rev-vdW-DF2 run on cyclo[CH(SiH)CHCHCHCH]* → cyclo[CH(Si)CHCHCHCH]* + H* on the Si-terminated HfSi(210) surface (b < c < a setting) (remark: not checked against measurements) finished: reaction energy (each species adsorbed separately) = 0.33 eV
r2SCAN on r2SCAN+rVV10 geometries run on Zn2SiO4 (amorphous), reaction Si-O + HCl → Si-Cl + H-O of one molecule with one Si-O bond, at one 1.65 Å bond picked for a low transition state, with the attacked Si bonded to 4 O, and the leaving O to 1 Si and 3 Zn at angles of 89°, 121° and 123° to the bond (remark: the same calculation in r2SCAN+rVV10 missed its lab check on reaction energies; a learned potential made the glass; other bonds change too; the search is unsure in glasses with a metal; the molecule splits at another bond first; the attacked bond doesn't fully break) finished: reaction energy (from the free gas and the empty glass, negative if favourable) = 1.06 eV
RPBE//rev-vdW-DF2 run on N2O(ad) → N2(ad) + O(ad) on EtCp/Mo(110) (EtCp precoverage 2.3 × 10¹⁴ cm⁻²), 1.75 nm² cell (remark: not checked against measurements; an adsorbed state may be short-lived; it may split as it lands) finished: reaction energy (each species adsorbed separately) = -2.44 eV
rev-vdW-DF2 run on splitting of surface-bound SiH3Cl into surface-bound SiH2Cl and H on the Co/Si-terminated (100) face of CoSi already carrying 3.4 CH2CHCH2 adsorbates per square nanometer, 1.17 nm² cell (remark: not checked against measurements; the layer rearranges into a higher form than its reference, and a lower one may exist; it may split as it lands) finished: reaction energy (each species adsorbed separately) = -0.50 eV
optB88-vdW//rev-vdW-DF2 run on Al(C2H5)–I bond-breaking step Al(C2H5)I* → Al(C2H5)* + I* on Al-terminated D023-ZrAl3(110) (remark: this method puts whole depositions too far uphill) finished: reaction energy (each species adsorbed separately) = -0.11 eV
optB88-vdW//rev-vdW-DF2 run on *AlH(CH3)2 decomposition to *AlH(CH3) + *CH3 over the Al-terminated (100) facet of RuAl already covered by 13.0 F adatoms per nm², 1.07 nm² cell (remark: this method puts whole depositions too far uphill; the surface itself rearranges; a bond is so stretched that an adsorbate may be little more than its pieces; the layer rearranges into a higher form than its reference, and a lower one may exist) finished: reaction energy (each species adsorbed separately) = -1.69 eV
rev-vdW-DF2 on r2SCAN+rVV10 geometries run on ZnSnO3 (amorphous), reaction Sn-O + H2 → Sn-H + H-O of one molecule with one Sn-O bond, at one 2.11 Å bond picked for a low transition state, with the attacked Sn bonded to 6 O, and the leaving O to 1 Zn and 2 Sn at angles of 116° and 133° to the bond (remark: the same calculation in r2SCAN+rVV10 missed its lab check on reaction energies; a learned potential made the glass; other bonds change too; the search is unsure in glasses with a metal; reducing the cations instead may be far more favourable; the molecule falls apart with no barrier; includes a lasting rearrangement of the glass) finished: reaction energy (from the free gas and the empty glass, negative if favourable) = 0.40 eV
rev-vdW-DF2 run on ligand-dissociation step Rh(CH3C(O)CHC(CH2)O)* ⟶ Rh* + CH3C(O)CHC(CH2)O* at the Rh(100) surface (remark: this method puts whole depositions too far uphill) finished: reaction energy (each species adsorbed separately) = 0.05 eV
RPBE//rev-vdW-DF2 run on surface reaction HCOOH_ads → COOH_ads + H_ads on single-crystal Ir(100) (remark: not checked against measurements) finished: reaction energy (each species adsorbed separately) = -0.80 eV
optB88-vdW//rev-vdW-DF2 run on *C2H6 → *C2H5 + *H on Mo5Si3(110) (Si-terminated) (remark: not checked against measurements) finished: reaction energy (each species adsorbed separately) = -0.23 eV
HSE06-D3(BJ)//r2SCAN+rVV10 run on α-cristobalite SiO2(101) with 4.9 single silanols per nm², reaction O-SiH2(NEt2)* + O → O-SiH2(NEtCHMe)* + OH (hydrogen abstraction by a radical; following O-H* + SiH2(NEt2)2 → O-SiH2(NEt2)* + HNEt2; the grafted Si is bonded to one O of the surface), 1.63 nm² cell (remark: not checked against measurements) finished: reaction energy (from the separated reactants to the separated products) = -0.44 eV
rev-vdW-DF2 run on the reaction Al(CH3)3* → Al(CH3)2* + CH3* on Al/Ni-terminated NiAl(110) precovered with 3.2 CH2CHCH2 per nm², 0.94 nm² cell (remark: this method puts whole depositions too far uphill) finished: reaction energy (each species adsorbed separately) = -0.22 eV
HSE06-D3(BJ)//r2SCAN+rVV10 run on otherwise H-passivated Ge(001)-2×1 surface, reaction SnH3* + H* → SnH2* + H2(g) (elimination from an adsorbed fragment; the group's H leaves with the other site's H) at the two atoms of one dimer (Ge-SnH3 and Ge-H), 2.56 nm² cell (remark: not checked against measurements) finished: reaction energy (to the separated products, at the best site found) = 0.90 eV
r2SCAN+rVV10//rev-vdW-DF2 run on the reaction N2H4* → NH2NH* + H* on Ru(0001) precovered with 1.3 dmpd per nm², 1.59 nm² cell, dmpd: 2,4-dimethylpentadienyl (remark: not checked against measurements) finished: reaction energy (each species adsorbed separately) = -0.80 eV
r2SCAN+rVV10//rev-vdW-DF2 run on CH2CHCCH* dissociation to CH2CHCC* and H* on C54-phase TiSi2(131) with mixed Si/Ti termination (indexed with a < b < c) (remark: not checked against measurements) finished: reaction energy (each species adsorbed separately) = 0.35 eV
rev-vdW-DF2 run on reaction SiH2Cl2* → SiHCl2* + H* on Si-terminated CoSi2(111) precovered with 2.7 Me-amd per nm², 1.49 nm² cell, Me-amd: N,N'-dimethylacetamidinate (remark: not checked against measurements; the layer rearranges into a lower form than its reference; the layer has a lower arrangement that the search missed) finished: reaction energy (each species adsorbed separately) = -0.65 eV
HSE06-D3(BJ)//r2SCAN+rVV10 run on otherwise H-covered Si(001)-(2×1) with SB steps (rebonded), reaction CH3* + H* → CH4(g) (recombinative desorption) at two neighbouring rebonded atoms at a step's foot (Si-CH3 and Ge-H), 4.73 nm² cell (remark: not checked against measurements; a state with two lone dangling bonds may have a lower, spin-polarized form) finished: reaction energy (to the separated products) = 1.81 eV, reaction energy (to the adsorbed products, before desorption) = 1.64 eV, desorption energy of the gaseous product = 0.17 eV
RPBE//rev-vdW-DF2 run on reaction Ni(iPr-dad)2* → Ni(iPr-dad)* + iPr-dad* on Ni/Si-terminated NiSi(010) (axes b < a < c), iPr-dad: 1,4-diisopropyl-1,4-diazabutadiene (remark: this method puts whole depositions too far uphill; the surface itself rearranges; may include a sideways shift of the top layer, which this method favours) finished: reaction energy (each species adsorbed separately) = -2.58 eV
RPBE//rev-vdW-DF2 run on reaction CuCl* + Al* → AlCl* + Cu* on Al/Cu-terminated θ-CuAl2(101) (remark: this method puts whole depositions too far uphill) finished: reaction energy (each species adsorbed separately) = -0.36 eV
optB88-vdW//rev-vdW-DF2 run on HfI4* → HfI3* + I* on Hf/N-terminated HfN(100) (remark: this method puts whole depositions too far uphill) finished: reaction energy (each species adsorbed separately) = 0.45 eV
HSE06-D3(BJ)//r2SCAN+rVV10 run on bare GaSb(110), etch step Br2(g) → 2 Br (each on 1 Ga) (Br2 breaking its Br-Br bond), 1.58 nm² cell (remark: not checked against measurements; its electronic state is in doubt) finished: reaction energy (from the separated reactants to the product) = -2.82 eV
r2SCAN+rVV10 run on Y2O3 (amorphous), reaction Y-O + NH3 → Y-NH2 + H-O of one molecule with one Y-O bond, at one 2.16 Å bond picked as typical, with the attacked Y bonded to 6 O, and the leaving O to 4 Y at angles of 87°, 100° and 105° to the bond (remark: this method missed its lab check on reaction energies; a learned potential made the glass; other bonds change too; the search is unsure in glasses with a metal; the attacked bond doesn't fully break; includes a lasting rearrangement of the glass; includes a settling of the glass itself) finished: reaction energy (from the free gas and the empty glass, negative if favourable) = 0.66 eV
r2SCAN+rVV10//rev-vdW-DF2 run on fragmentation of surface-bound Mo(NH3)(PF3)2 into surface-bound Mo(PF3)2 and NH3 on the (001) face of beta-Mo2N terminated by molybdenum and nitrogen (remark: this method puts whole depositions too far uphill; the program warned about an electronic state) finished: reaction energy (each species adsorbed separately) = -0.16 eV
rev-vdW-DF2 run on reaction Ta((CH3)3CN)(N(CH3)2)2(NH2)* + H* → Ta((CH3)3CN)(N(CH3)2)(NH2)* + HN(CH3)2* on N-terminated ε-TaN(10-11) (remark: this method puts whole depositions too far uphill) finished: reaction energy (each species adsorbed separately) = -0.03 eV
r2SCAN on r2SCAN+rVV10 geometries run on amorphous SiOₓ with x = 1.75 (modelled as Si40O70), reaction Si-Si + NH3 → Si-NH2 + H-Si of one molecule with one Si-Si bond, at one 2.32 Å bond picked as typical, with the attacked Si bonded to 3 O and 1 Si, and the leaving Si to 2 O and 2 Si at angles of 106°, 106° and 117° to the bond (remark: the same calculation in r2SCAN+rVV10 missed its lab check on reaction energies; the glass is a bond-switching model; other bonds change too) finished: reaction energy (from the free gas and the empty glass, negative if favourable) = 0.38 eV
r2SCAN+rVV10 run on amorphous Nb2O5, reaction Nb-O + CH3OH → Nb-OCH3 + H-O of one molecule with one Nb-O bond, at one 1.8 Å bond picked for a low product, with the attacked Nb bonded to 5 O, and the leaving O to 2 Nb at an angle of 142° to the bond (remark: this method missed its lab check on reaction energies; a learned potential made the glass; other bonds change too; the search is unsure in glasses with a metal; the attacked bond doesn't fully break) finished: reaction energy (from the free gas and the empty glass, negative if favourable) = -0.85 eV
r2SCAN+rVV10 run on pristine monoclinic HfO2(001), etch step SF4(g) → F (on 1 Hf) + F (on 2 Hf) + SF2 (on 1 O), with the surface's Hf-O parted (SF4 breaking its S-F bond), 1.06 nm² cell (remark: not checked against measurements; the surface is metastable, as it has a lower form) finished: reaction energy (from the separated reactants to the product) = -4.96 eV
r2SCAN+rVV10//rev-vdW-DF2 run on fragmentation of adsorbed CHCCHCHC into CCHCHC and CH adspecies on Al-terminated Ni2Al3(10-11) (remark: not checked against measurements) finished: reaction energy (each species adsorbed separately) = -0.94 eV
rev-vdW-DF2 run on MoSi2(110) surface step Si2Cl6(a) → SiCl2SiCl3(a) + Cl(a) (tetragonal phase, Mo/Si-terminated) (remark: not checked against measurements) finished: reaction energy (each species adsorbed separately) = -0.89 eV
r2SCAN+rVV10//rev-vdW-DF2 run on elementary step SiF4* → SiF3* + F* on the Si-precovered (10.1 per nm²) Si-terminated PtSi(011) surface, axes b < a < c, 1.58 nm² cell (remark: not checked against measurements) finished: reaction energy (each species adsorbed separately) = -0.71 eV
RPBE//r2SCAN+rVV10 run on hydroxylated wurtzite ZnO(0001) with 5.6 bridging OH/nm², reaction OH* + EtOH → OEt* + H2O (surface group's replacement), 1.08 nm² cell (remark: not checked against measurements; the polar slab has an unscreened field) finished: reaction energy (from the separated reactants to the separated products, at the best site found) = 0.10 eV
ωB97M-V//r2SCAN+rVV10 run on bare anatase TiO2(001), etch step ClF3(g) → ClF (near the surface, with no covalent bond to it) + 2 F (each on 1 Ti), with the surface's O-O formed, and Ti-O parted (ClF3 breaking its Cl-F bond), 1.28 nm² cell (remark: not checked against measurements; other bonds change too; the surface is metastable, as it has a lower form) finished: reaction energy (from the separated reactants to the product) = -3.57 eV